monoclinic Lu₁₂BiSb₃O₂₈ (space group C2/m, monoclinic)
functional: r2SCANh
calculated Eg^SOC: 3.38 eV
volumetric mass density: 9.28 g/cm³
formation energy with respect to competing phases: 3 meV/atom